Calculated properties

Compound	System	Method	Remark	Hf Bader charge (ground state) [e]	net Bader charge of the core-ionized hafnium atom, core-hole charge included [e]
fluorinated m-HfO₂(001) with 7.6 bridging F/nm²	surface Hf atom (bonded to 4 O and 2 F, and to Cl of the adsorbate; 1.1 Å below the adsorbate-free surface's top heavy atom) beside intact adsorbed Cl2, coverage 0.95 per nm²	r²SCAN on r²SCAN+rVV10 geometries	one of several forms of this termination; the surface is metastable, as it has a lower form	2.64	2.79